DFT results

formula	symmetry	system	method	elastic stiffness c33 [GPa]	elastic stiffness c44 [GPa]	polycrystalline Poisson's ratio ν (Hill average)	polycrystalline longitudinal sound velocity [km s⁻¹]	polycrystalline transverse sound velocity [km s⁻¹]	elastic Debye temperature θD [K]
Al₃PAsSb	P3m1, trigonal	with the lattice vectors of Ga₃PAsSb	DFT-PBEsol	139.8	31.33	0.285	5.791	3.178	367.2